Relaxed structures from a DFT study of these cases:
- N on O's site with added H near the interface of amorphous Al2O3 on amorphous InGaZnO4
- N on O's site near the interface of amorphous Al2O3 on amorphous InGaZnO4

They can include metastable forms and reference structures, such as a clean host or a free molecule. Learned potentials proposed many of the starting structures, and made any amorphous part.

A periodic cell (Al52Ga20HIn20NO157Zn20, charge +6), relaxed in r2SCAN:
271
Lattice="11 0 0 0 11 0 0 0 25.6374" pbc="T T T"
Ga 8.317 3.742 0.28
O 7.544 9.491 0.254
O 0.267 9.917 0.265
In 2.616 3.917 0.55
O 5.653 7.186 0.644
Zn 6.959 0.278 0.718
Zn 3.56 0.452 0.67
In 9.393 9.095 1.013
Ga 5.72 5.306 1.059
O 9.021 5.274 1.144
In 3.57 7.496 1.14
O 5.835 3.248 1.166
In 10.972 6.128 1.167
O 1.396 7.71 1.191
O 3.87 5.338 1.49
O 9.109 2.614 1.559
Zn 10.987 2.906 1.638
O 3.284 9.844 1.749
O 0.473 0.982 1.784
O 3.223 2.11 1.769
Zn 1.412 9.637 1.86
O 0.988 4.425 2.248
O 5.735 0.268 2.405
O 8.731 10.644 2.422
Ga 5.478 2.109 2.495
O 9.613 7.552 2.508
O 6.408 5.626 2.861
Zn 8.403 5.902 2.893
Ga 10.3 0.364 3.029
O 4.307 7.738 3.172
Zn 8.619 2.959 3.34
Ga 2.751 1.987 3.534
O 0.305 9.755 3.493
In 4.247 9.915 3.592
O 6.951 2.196 3.71
Zn 4.856 4.785 3.764
O 0.995 6.713 3.784
Ga 10.662 7.986 3.948
O 4.468 2.77 3.955
Ga 1.383 4.887 4.004
In 7.334 0.006 4.053
O 9.313 4.463 4.328
Zn 2.818 7.165 4.262
In 6.042 7.408 4.342
O 9.946 1.522 4.419
O 2.903 0.42 4.537
O 1.599 2.973 4.555
O 3.176 5.24 4.63
O 5.981 9.505 4.655
O 7.995 6.995 4.912
Zn 1.43 10.015 5.049
O 2.927 8.828 5.233
Zn 10.668 3.265 5.309
Ga 5.815 2.56 5.354
O 6.131 4.391 5.452
O 8.677 10.122 5.496
O 10.699 8.21 5.764
O 6.771 1.105 5.906
In 8.159 5.126 5.914
O 0.801 4.859 5.974
In 2.712 3.909 6.345
O 5.291 6.973 6.288
In 9.765 0.621 6.393
In 8.693 8.306 6.54
Zn 2.923 0.784 6.553
O 4.342 2.439 6.641
Zn 0.315 6.564 6.676
O 0.824 10.816 6.729
O 9.922 2.658 7.041
In 3.793 8.161 7.01
Zn 5.514 5.23 7.192
O 9.394 6.367 7.313
In 6.408 10.793 7.38
O 4.216 10.357 7.477
O 1.675 7.712 7.676
O 2.157 2.326 7.779
O 7.369 4.496 7.787
O 3.65 5.151 7.788
O 7.106 8.89 7.852
Ga 0.822 9.383 7.896
O 8.444 0.539 8.081
Ga 4.172 2.181 8.534
In 7.925 2.588 8.522
O 10.094 9.195 8.592
O 5.991 1.583 8.691
In 0.265 2.995 8.654
Zn 8.774 5.476 8.907
O 4.196 8.14 9.139
O 1.954 9.706 9.415
Ga 3.95 10.026 9.383
Ga 3.098 4.893 9.5
In 6.305 8.003 9.525
O 1.287 4.532 9.612
O 5.795 5.747 9.643
O 10.994 1.23 9.71
O 9.408 3.784 9.653
Zn 2.003 7.642 9.652
O 3.646 0.83 9.772
In 9.393 0.004 9.871
O 3.974 3.361 10.015
Zn 1.695 0.548 10.083
O 8.275 7.107 10.059
Ga 9.846 8.093 10.076
O 5.684 9.967 10.428
Zn 6.26 0.86 10.502
O 6.585 3.95 10.497
O 0.277 7.098 10.488
O 8.072 1.477 10.612
N 6.437 5.148 10.601
O 2.937 6.258 10.797
O 9.727 9.509 11.305
In 0.558 5.313 11.443
Ga 3.678 2.273 11.5
O 2.075 1.483 11.737
In 9.105 2.9 11.705
O 5.865 7.506 11.712
Ga 3.956 7.401 11.822
Zn 7.794 6.454 11.912
O 3.4 9.202 11.964
O 5.149 1.194 12.14
H 6.173 8.348 12.076
O 0.006 3.531 12.296
Zn 5.012 10.27 12.449
O 8.669 4.897 12.489
O 4.271 3.456 12.918
O 9.969 1.182 12.965
Ga 0.839 1.386 13.05
O 8.27 7.974 13.126
Ga 9.832 9.096 13.104
Ga 2.122 9.258 13.314
O 0.526 8.266 13.428
O 3.547 6.893 13.494
Ga 5.619 2.329 13.56
O 7.338 2.825 13.575
O 0.679 5.593 13.593
Zn 3.742 5.012 13.736
O 1.466 10.845 13.936
Al 8.127 4.315 14.044
O 6.231 10.13 14.031
Al 0.171 3.986 14.129
O 1.192 2.59 14.338
Ga 7.156 8.562 14.436
Al 0.589 6.963 14.686
O 9.484 9.907 14.707
O 9.545 3.673 14.863
O 3.112 9.173 14.924
In 9.395 1.046 14.963
O 7.46 5.65 14.985
O 5.262 1.593 15.245
Al 3.708 7.505 15.341
O 5.732 7.628 15.33
Al 6.089 0.044 15.603
O 4.173 5.705 15.562
O 2.001 6.788 15.683
O 10.149 7.227 15.707
Al 2.059 10.463 15.68
O 3.108 3.507 15.851
Al 5.88 5.772 15.932
O 7.744 0.398 16.137
Al 1.492 2.541 16.112
O 0.69 4.306 16.074
Al 2.419 5.109 16.236
Al 8.562 6.508 16.233
O 8.052 8.355 16.187
Al 9.916 8.988 16.248
O 2.392 1.048 16.287
O 0.578 9.66 16.322
O 10.656 1.867 16.484
Al 4.6 2.808 16.455
Al 9.898 3.548 16.73
O 5.877 4.087 16.661
O 5.502 9.839 16.765
Al 6.42 8.272 17.027
O 8.931 5.058 17.156
O 8.162 2.723 17.255
O 6.817 6.448 17.35
O 4.019 7.713 17.343
O 2.767 10.164 17.594
Al 7.349 4.192 17.664
Al 7.894 1.091 17.799
O 4.369 1.971 17.944
Al 4.227 9.374 17.921
O 2.544 5.261 17.96
Al 1.054 9.595 18.047
O 1.599 2.608 18.061
Al 2.691 1.084 18.164
O 10.145 9.078 18.331
Al 2.804 6.922 18.444
O 10.353 3.484 18.532
O 1.401 7.967 18.56
O 6.493 0.498 18.661
O 9.37 0.739 18.685
Al 10.925 1.765 18.675
Al 1.193 4.301 18.743
O 6.775 8.519 18.735
O 0.931 0.2 18.801
O 0.126 5.726 18.844
Al 7.244 6.787 19.199
O 8.984 6.845 19.245
Al 10.748 7.406 19.248
O 7.504 4.743 19.326
Al 9.485 5.03 19.252
Al 5.158 1.511 19.515
Al 9.494 10.242 19.619
O 4.58 9.347 19.672
O 3.397 0.863 19.863
Al 6.401 9.968 19.869
O 3.486 6.756 20.041
O 0.489 1.899 20.44
O 1.883 4.252 20.415
O 5.974 6.385 20.358
O 6.031 2.808 20.463
O 8.036 10.166 20.524
Al 1.005 0.177 20.718
Al 6.16 4.618 20.84
Al 4.88 7.754 20.839
O 2.103 9.756 20.836
O 5.607 0.36 20.915
O 9.8 4.73 20.962
O 0.149 7.464 20.971
O 10.499 10.293 21.022
Al 3.784 10.464 20.995
Al 2.967 5.476 21.145
Al 1.295 2.979 21.527
O 6.247 8.784 21.476
O 4.4 4.56 21.669
Al 1.692 8.182 21.793
Al 6.633 1.674 21.855
Al 0.082 5.793 21.856
O 3.634 8.296 22.055
O 1.84 6.302 22.219
Al 7.631 9.63 22.174
O 8.296 2.355 22.272
O 7.218 4.865 22.318
Al 8.908 4.204 22.425
O 1.005 0.465 22.522
O 2.694 2.449 22.533
O 0.436 3.976 22.668
O 3.889 10.954 22.78
Al 10.63 10.229 22.861
O 7.026 0.117 23.039
Al 4.145 3.36 22.951
O 9.1 9.083 23.007
O 9.797 5.945 23.111
O 5.617 2.395 23.152
Al 2.472 0.84 23.324
O 0.795 8.862 23.287
O 5.05 6.47 23.567
Al 6.601 5.783 23.714
Al 4.148 7.929 23.684
Al 9.292 7.465 23.787
Al 5.374 10.852 23.767
Al 8.719 1.707 23.886
O 10.031 0.535 24.2
O 9.352 3.537 24.24
O 7.594 7.188 24.228
O 5.361 9.148 24.272
Al 0.14 3.928 24.369
O 4.068 3.488 24.722
O 2.844 8.056 24.836
O 2.157 0.502 24.986
Al 5.727 2.646 25.031
Al 1.057 8.396 25.029
O 6.724 4.638 25.111
O 7.507 1.965 25.189
O 10.294 7.654 25.248
Al 6.544 8.234 25.217
O 5.21 0.815 25.274
O 1.044 5.134 25.269
O 0.655 2.577 25.387
Al 0.457 0.743 25.514

A periodic cell (Al52Ga20HIn20NO157Zn20, charge +6), relaxed in r2SCAN:
271
Lattice="11 0 0 0 11 0 0 0 25.6374" pbc="T T T"
Ga 8.334 3.726 0.273
O 7.537 9.473 0.266
O 0.278 9.917 0.29
In 2.63 3.914 0.537
Zn 6.97 0.266 0.733
Zn 3.577 0.435 0.68
O 5.656 7.174 0.654
Ga 5.753 5.297 1.042
In 9.392 9.093 1.008
O 9.027 5.268 1.141
O 5.859 3.246 1.167
In 10.969 6.132 1.166
In 3.581 7.486 1.15
O 1.409 7.698 1.218
O 3.902 5.302 1.546
O 9.127 2.614 1.569
Zn 0.001 2.924 1.644
O 0.492 0.998 1.796
O 3.245 2.116 1.77
O 3.274 9.841 1.768
Zn 1.404 9.619 1.888
O 0.982 4.455 2.263
O 5.713 0.276 2.417
O 8.704 10.662 2.404
Ga 5.45 2.117 2.492
O 9.604 7.564 2.524
O 6.418 5.633 2.858
Zn 8.407 5.911 2.882
Ga 10.274 0.386 2.994
O 4.283 7.723 3.184
Zn 8.589 2.984 3.328
Ga 2.734 2.014 3.526
O 0.27 9.773 3.504
Zn 4.76 4.821 3.633
In 4.239 9.918 3.601
O 6.932 2.209 3.707
O 0.948 6.739 3.864
In 7.303 0.015 4.049
O 4.448 2.811 3.953
Ga 1.352 4.915 4.019
Ga 10.612 8.018 3.993
O 9.308 4.476 4.325
Zn 2.782 7.201 4.282
In 6.042 7.394 4.322
O 9.926 1.536 4.393
O 2.9 0.456 4.536
O 1.581 2.998 4.553
O 3.145 5.271 4.633
O 5.972 9.493 4.646
O 7.997 7.017 4.926
Zn 1.433 10.081 5.02
O 2.914 8.872 5.234
Ga 5.805 2.604 5.337
Zn 10.655 3.274 5.284
O 6.132 4.426 5.444
O 8.632 10.114 5.488
O 10.671 8.251 5.818
O 6.717 1.118 5.901
In 8.152 5.141 5.913
O 0.782 4.853 6.033
In 9.748 0.622 6.33
In 2.72 3.945 6.333
O 5.295 7.018 6.277
Zn 2.92 0.828 6.545
O 4.327 2.479 6.649
In 8.642 8.313 6.577
Zn 0.305 6.584 6.686
O 0.784 10.849 6.706
O 9.89 2.663 7.009
In 3.808 8.2 7.005
Zn 5.523 5.282 7.17
O 9.381 6.376 7.322
In 6.395 10.809 7.392
O 4.198 10.41 7.451
O 1.698 7.735 7.673
O 2.111 2.355 7.75
O 7.341 4.524 7.802
O 3.664 5.2 7.765
Ga 0.799 9.373 7.82
O 7.086 8.918 7.934
O 8.445 0.548 8.022
Ga 4.197 2.227 8.533
In 7.937 2.599 8.467
In 0.271 3.09 8.563
O 10.089 9.18 8.585
O 6.003 1.626 8.696
Zn 8.72 5.508 8.918
O 4.144 8.219 9.158
O 1.89 9.834 9.347
Ga 3.897 10.117 9.343
Ga 3.16 4.944 9.48
O 9.42 3.796 9.575
O 3.576 0.908 9.75
O 1.36 4.514 9.658
O 5.75 5.927 9.698
Zn 2.111 7.782 9.671
In 6.288 8.131 9.688
In 9.367 10.917 9.775
O 10.852 1.398 9.865
O 4.008 3.405 10.003
Zn 1.614 0.649 10.057
O 8.296 7.123 10.074
Ga 9.895 8.065 10.086
O 5.639 10.089 10.332
Zn 6.255 0.978 10.539
O 6.511 4.084 10.491
O 0.394 7.163 10.461
O 8.1 1.424 10.573
N 6.387 5.267 10.644
O 3.006 6.265 10.847
O 9.715 9.487 11.294
In 9.588 2.578 11.4
Ga 3.642 2.333 11.492
In 0.938 5.474 11.485
O 1.975 1.639 11.701
Zn 7.683 6.549 11.901
Ga 4.068 7.409 11.907
O 3.358 9.18 11.902
O 5.899 7.728 12.03
O 5.084 1.234 12.113
O 10.76 3.983 12.33
Zn 4.993 10.252 12.301
H 9.441 4.806 12.382
O 8.454 4.893 12.488
O 10.119 1.204 12.942
O 4.205 3.493 12.931
Ga 9.818 9.02 13.093
Ga 0.982 1.235 13.166
O 8.309 7.894 13.199
O 0.564 8.168 13.373
Ga 2.2 9.125 13.351
O 3.454 6.967 13.539
Ga 5.519 2.318 13.598
O 7.26 2.701 13.728
O 1.14 5.484 13.652
Zn 3.502 5.018 13.756
Ga 6.628 8.347 13.805
O 6.124 10.124 13.912
O 1.558 10.731 13.974
Al 8.042 4.192 14.072
Al 0.217 4.012 14.17
O 1.22 2.602 14.289
O 9.616 9.962 14.623
Al 0.719 6.907 14.663
O 9.556 3.72 14.814
In 9.331 1.067 14.904
O 7.41 5.577 14.962
O 3.135 9.124 14.989
O 5.185 1.519 15.257
O 5.743 7.598 15.275
Al 3.71 7.471 15.431
O 4.155 5.664 15.543
O 10.193 7.126 15.503
Al 6.081 10.975 15.52
O 2.011 6.778 15.799
Al 2.07 10.372 15.767
O 3.09 3.461 15.883
Al 5.862 5.734 15.938
Al 9.93 8.907 16.047
O 7.724 0.369 16.085
Al 1.468 2.507 16.113
O 0.684 4.294 16.057
Al 8.593 6.489 16.117
O 2.325 0.997 16.306
Al 2.43 5.071 16.28
O 8.25 8.281 16.317
O 10.631 1.875 16.399
O 0.561 9.561 16.378
Al 4.587 2.757 16.479
Al 9.88 3.541 16.721
O 5.853 4.049 16.683
O 5.534 9.787 16.717
Al 6.593 8.308 16.945
O 8.925 5.064 17.113
O 8.162 2.705 17.206
O 6.78 6.444 17.329
O 4.01 7.662 17.345
Al 7.357 4.184 17.639
O 2.779 10.11 17.615
Al 7.895 1.062 17.76
Al 4.272 9.318 17.899
O 4.332 1.927 17.965
O 2.545 5.214 18
O 1.563 2.587 18.065
Al 1.02 9.536 18.127
Al 2.66 1.039 18.188
O 10.327 3.467 18.526
Al 2.812 6.886 18.461
O 6.496 0.488 18.65
O 1.427 7.916 18.625
O 10.237 9.052 18.568
O 9.372 0.723 18.672
Al 10.918 1.756 18.712
O 6.786 8.531 18.704
O 0.948 0.194 18.82
Al 1.181 4.281 18.778
O 0.116 5.705 18.892
Al 7.242 6.8 19.155
O 7.513 4.692 19.312
Al 9.47 5.015 19.29
O 8.972 6.807 19.315
Al 10.736 7.398 19.317
Al 5.148 1.483 19.523
O 4.592 9.323 19.668
Al 9.508 10.253 19.671
O 3.38 0.835 19.898
Al 6.415 9.956 19.857
O 3.514 6.727 20.053
O 5.999 6.371 20.337
O 1.899 4.232 20.439
O 0.492 1.901 20.463
O 6.024 2.786 20.471
O 8.033 10.18 20.543
Al 1.02 0.178 20.745
Al 6.183 4.604 20.813
Al 4.899 7.736 20.828
O 5.614 0.336 20.918
O 2.087 9.733 20.858
O 9.816 4.687 20.994
O 0.141 7.435 21.042
Al 3.783 10.42 21.004
O 10.486 10.357 21.09
Al 2.987 5.459 21.157
O 6.265 8.759 21.48
Al 1.321 2.961 21.552
O 4.428 4.557 21.678
Al 6.637 1.653 21.848
Al 1.692 8.162 21.811
Al 0.103 5.76 21.887
O 3.653 8.296 22.052
O 1.871 6.288 22.241
Al 7.643 9.613 22.178
O 8.297 2.336 22.28
O 7.226 4.85 22.313
Al 8.904 4.173 22.434
O 1.033 0.477 22.552
O 2.728 2.442 22.551
O 0.481 3.97 22.692
O 3.905 10.933 22.793
Al 10.647 10.237 22.891
Al 4.175 3.356 22.953
O 9.111 9.074 23.028
O 7.045 0.103 23.055
O 5.633 2.371 23.164
O 9.819 5.912 23.152
Al 2.505 0.836 23.341
O 0.813 8.867 23.313
O 5.062 6.466 23.596
Al 6.615 5.774 23.701
Al 4.155 7.924 23.683
Al 9.31 7.45 23.788
Al 5.391 10.841 23.773
Al 8.717 1.675 23.887
O 10.046 0.529 24.228
O 9.367 3.51 24.245
O 7.609 7.172 24.233
O 5.365 9.138 24.283
Al 0.147 3.933 24.38
O 4.097 3.496 24.728
O 2.857 8.042 24.852
O 2.176 0.503 25.004
Al 5.744 2.631 25.034
Al 1.071 8.397 25.044
O 6.746 4.629 25.104
O 7.521 1.95 25.203
Al 6.548 8.215 25.212
O 5.223 0.803 25.287
O 1.06 5.136 25.284
O 10.307 7.652 25.26
O 0.679 2.586 25.403
Al 0.477 0.747 25.525

A periodic cell (Al52Ga20HIn20NO157Zn20, charge +6), relaxed in r2SCAN:
271
Lattice="11 0 0 0 11 0 0 0 25.6374" pbc="T T T"
O 0.252 9.86 0.244
Ga 8.279 3.711 0.273
O 7.525 9.433 0.257
In 2.576 3.886 0.455
Zn 6.927 0.222 0.681
Zn 3.529 0.468 0.673
O 5.637 7.153 0.689
In 10.891 6.083 1.045
In 9.376 9.043 1.02
Ga 5.661 5.263 1.069
O 8.955 5.256 1.143
In 3.536 7.45 1.147
O 5.794 3.213 1.159
O 1.351 7.637 1.23
O 3.798 5.307 1.441
O 9.076 2.611 1.572
Zn 10.96 2.826 1.576
O 0.421 0.917 1.735
O 3.086 2.118 1.734
O 3.271 9.829 1.728
Zn 1.403 9.594 1.83
O 0.979 4.391 2.077
O 5.746 0.243 2.407
O 8.721 10.586 2.414
Ga 5.588 2.086 2.516
O 9.65 7.478 2.525
O 6.383 5.576 2.874
Zn 8.384 5.881 2.914
Ga 10.292 0.295 3.016
O 4.227 7.686 3.19
Zn 8.698 2.916 3.392
Ga 2.764 1.987 3.515
O 0.304 9.672 3.472
In 4.21 9.887 3.573
O 7.008 2.164 3.744
Ga 1.626 4.832 3.691
O 4.498 2.728 3.914
Zn 4.983 4.708 3.916
Ga 10.7 7.893 3.968
In 7.319 10.913 4.042
O 0.994 6.526 4.061
In 5.978 7.354 4.348
O 10.027 1.506 4.379
O 9.367 4.444 4.386
Zn 2.824 7.143 4.406
O 2.856 0.43 4.502
O 1.596 3.092 4.519
O 3.222 5.188 4.649
O 5.938 9.435 4.623
O 7.924 6.927 4.921
Zn 1.412 10.063 5.003
O 2.911 8.875 5.23
Ga 5.827 2.467 5.382
Zn 10.725 3.328 5.354
O 8.726 10.046 5.412
O 6.156 4.297 5.546
O 10.695 8.121 5.784
O 6.767 0.982 5.882
In 8.156 5.073 5.952
In 9.746 0.592 6.318
In 2.775 3.844 6.328
O 5.085 6.859 6.255
O 4.278 2.249 6.516
In 8.671 8.263 6.524
Zn 2.962 0.722 6.588
O 0.826 4.607 6.688
Zn 0.319 6.486 6.728
O 0.759 10.789 6.679
O 9.871 2.607 7.01
In 3.822 8.275 7.017
O 9.359 6.346 7.325
Zn 5.639 5.345 7.432
O 4.231 10.365 7.492
In 6.403 10.785 7.462
O 1.719 7.709 7.659
O 7.013 8.805 7.781
Ga 0.811 9.345 7.831
O 2.16 2.143 7.902
O 3.984 4.397 7.947
O 7.421 4.449 7.858
O 8.457 0.44 8.034
In 8.119 2.555 8.446
Ga 4.303 2.475 8.478
In 0.409 3.356 8.456
O 6.077 1.725 8.595
O 10.098 9.135 8.585
Zn 8.663 5.513 8.969
O 4.025 8.245 9.202
O 1.884 9.932 9.295
O 5.504 5.987 9.433
Ga 3.87 10.112 9.411
In 6.221 7.934 9.499
Zn 1.662 0.895 9.625
O 9.588 3.89 9.565
Zn 2.117 7.725 9.65
O 3.745 0.947 9.72
O 10.831 1.468 9.733
O 1.791 4.44 9.708
Ga 3.81 5.045 9.729
In 9.441 10.907 9.787
O 8.287 7.109 10.092
Ga 9.906 8.041 10.094
O 5.75 10.04 10.22
O 4.402 3.36 10.292
Zn 6.301 0.97 10.384
O 0.417 7.118 10.41
O 8.142 1.489 10.532
O 3.105 6.278 11.025
Ga 3.669 2.027 11.295
In 9.763 2.557 11.3
In 0.994 5.37 11.333
O 9.725 9.468 11.3
O 1.949 1.628 11.562
O 3.487 9.326 11.824
Zn 7.706 6.667 11.914
Ga 4.164 7.536 11.871
O 5.188 1.187 12.116
O 5.986 7.75 12.123
H 9.233 4.807 12.21
Zn 5.242 10.159 12.21
O 10.666 4.102 12.315
O 8.246 4.879 12.352
O 10.186 1.18 12.862
O 3.822 3.717 12.963
Ga 1.038 1.254 13.093
Ga 9.899 9.088 13.123
N 5.071 3.706 13.175
O 5.661 4.766 13.256
O 8.411 7.91 13.258
Ga 2.358 9.162 13.341
O 0.632 8.281 13.366
O 3.405 7.353 13.532
Ga 5.966 1.9 13.617
O 1.153 5.579 13.585
Zn 3.143 5.461 13.669
O 7.638 2.502 13.826
Ga 6.749 8.374 13.893
O 6.249 10.18 13.943
O 1.651 10.781 13.919
Al 8.029 4.238 14.012
Al 0.214 4.099 14.123
O 1.22 2.675 14.19
Al 0.729 7.023 14.633
O 9.599 10.004 14.663
In 9.29 1.109 14.81
O 9.571 3.987 14.797
O 7.453 5.63 14.959
O 3.224 9.269 15.054
O 5.261 1.467 15.255
O 5.749 7.631 15.287
O 4.118 5.745 15.418
O 10.24 7.216 15.519
Al 3.72 7.591 15.461
Al 6.13 10.921 15.619
Al 2.075 10.455 15.716
O 3.106 3.489 15.85
Al 5.839 5.768 15.848
O 2.024 6.839 15.758
Al 1.454 2.571 16.04
O 0.731 4.351 16.003
Al 8.676 6.506 16.032
O 7.757 0.38 16.123
Al 2.462 5.108 16.241
Al 9.916 8.982 16.151
O 2.313 1.067 16.27
O 10.589 1.968 16.263
O 8.218 8.256 16.3
O 0.594 9.624 16.33
Al 4.593 2.769 16.412
O 5.841 4.069 16.547
Al 9.843 3.6 16.675
O 5.551 9.752 16.769
Al 6.58 8.247 16.984
O 8.93 5.145 17.135
O 8.123 2.799 17.178
O 3.974 7.697 17.348
O 6.666 6.391 17.355
Al 7.305 4.306 17.581
O 2.786 10.192 17.618
Al 7.894 1.15 17.747
O 4.343 1.962 17.915
Al 4.244 9.346 17.905
O 1.538 2.616 18.032
O 2.541 5.25 17.963
Al 2.658 1.095 18.148
Al 1.036 9.594 18.066
Al 2.769 6.918 18.448
O 10.174 9.093 18.399
O 10.32 3.5 18.476
O 6.498 0.526 18.622
O 1.393 7.974 18.592
O 9.367 0.785 18.653
Al 10.913 1.8 18.718
Al 1.167 4.316 18.725
O 6.776 8.508 18.726
O 0.92 0.22 18.797
O 0.107 5.744 18.84
Al 9.451 5.051 19.227
Al 7.212 6.773 19.176
O 7.472 4.74 19.286
O 8.952 6.844 19.303
Al 10.707 7.431 19.263
Al 5.151 1.52 19.48
Al 9.483 10.276 19.6
O 4.574 9.348 19.661
Al 6.4 9.966 19.833
O 3.377 0.896 19.857
O 3.472 6.751 20.034
O 1.872 4.242 20.395
O 5.962 6.384 20.369
O 0.465 1.899 20.452
O 6.01 2.807 20.451
O 8.022 10.196 20.508
Al 0.996 0.171 20.715
Al 6.149 4.615 20.813
Al 4.865 7.756 20.826
O 2.106 9.757 20.836
O 5.596 0.359 20.88
O 9.775 4.707 20.931
O 0.131 7.459 20.984
O 10.479 10.309 21.017
Al 3.783 10.493 20.958
Al 2.954 5.468 21.131
Al 1.294 2.977 21.513
O 6.229 8.79 21.467
O 4.386 4.555 21.659
Al 6.614 1.662 21.826
Al 0.055 5.778 21.832
Al 1.685 8.163 21.781
O 3.615 8.243 22.064
Al 7.619 9.626 22.146
O 1.816 6.271 22.208
O 8.279 2.327 22.252
O 7.195 4.837 22.308
Al 8.888 4.177 22.393
O 0.991 0.45 22.523
O 2.681 2.433 22.523
O 0.389 3.944 22.632
Al 10.614 10.206 22.841
O 3.885 10.938 22.758
Al 4.142 3.338 22.92
O 7.009 0.098 23.035
O 9.079 9.058 22.982
O 5.61 2.373 23.137
O 9.765 5.916 23.088
Al 2.465 0.817 23.31
O 0.783 8.844 23.276
O 5.022 6.431 23.635
Al 6.577 5.739 23.712
Al 9.253 7.438 23.749
Al 4.116 7.889 23.694
Al 5.356 10.811 23.757
Al 8.681 1.665 23.866
O 10.001 0.496 24.186
O 9.312 3.504 24.232
O 7.568 7.146 24.225
Al 0.096 3.877 24.324
O 5.329 9.112 24.283
O 4.057 3.452 24.692
O 2.808 8.018 24.852
O 2.144 0.461 24.969
Al 5.709 2.615 25.014
Al 1.031 8.365 25.008
O 6.688 4.592 25.11
O 7.486 1.925 25.189
O 0.997 5.111 25.175
O 10.261 7.625 25.217
Al 6.51 8.18 25.218
O 5.186 0.784 25.264
O 0.632 2.532 25.337
Al 0.435 0.689 25.474
